First-principles data

## amorphous In-Zn oxide (In:Zn = 1:1), O atom (bonded to 1 In and 2 Zn at 1.88 to 2.09 Å), defect-free, quenched sample 7
r2SCAN results
remark: such values missed their lab check; a learned potential made the glass
electric quadrupole coupling constant C_Q of the O-17 nucleus: 1.99 MHz
electric-field-gradient (EFG) asymmetry η: 0.29

## monolayer NbOCl2 in the NbOI2 structure, at -1% biaxial strain, in a form with no polar shift, on the polar form's lattice
r2SCAN results
remark: not checked against measurements
relative energy (polar phase set to zero): 18.29 meV per 8-atom cell